Computed values

When Sr3Al2ZrO8 [P-3m1] is calculated with r²SCAN, the main component V_zz of the EFG tensor at Al is -3.63 ×10²¹ V/m², the Al-site field-gradient asymmetry parameter is 0.00, the magnitude of the Al quadrupole coupling constant is 12.9 MHz, the highest Al NQR frequency is 3.86 MHz, the main component V_zz of the EFG tensor at Zr is -3.97 ×10²¹ V/m² and the Zr-site field-gradient asymmetry parameter is 0.00.
When YBiV2O8 [I-4m2] is calculated with r2SCAN shifted to the HSE06 gap, the ordinary index n_o at 589 nm (E ⊥ c) is 2.16 and the c-axis refractive index at 589 nm is 2.38.
We ran r²SCAN on Zr3Mn2In3 [P-62m] and found that its formation energy per atom is -0.3 eV atom⁻¹.
When Sc3Zr2Cu3 [Immm] is calculated with r²SCAN, the real part of the relative permittivity at 633 nm is -3.8 and the imaginary part of the dielectric function at 633 nm is 17.
We ran r²SCAN on YAg3F6 [R-3c] and found that its electron effective mass in the ab plane is 0.64 m_e and its electron effective mass along [001] is 0.90 m_e.
When TiF [P3m1] is calculated with r2SCAN+U+rVV10, the average partial charge on titanium by Bader partitioning is 0.80 e and the average partial charge on fluorine by Bader partitioning is -0.80 e.
We ran r²SCAN on Mg3Pd12Sn [P4/mmm] and found that its 400–700 nm absorption cross section per volume of a sphere in water in the small-particle limit is 16 μm²/μm³ and its 700–1350 nm absorption cross section per volume of a sphere in water in the small-particle limit is 5.0 μm²/μm³.
When CsV2P5O16 [Pc] is calculated with HSE, the calculated band-gap energy is 3.3 eV.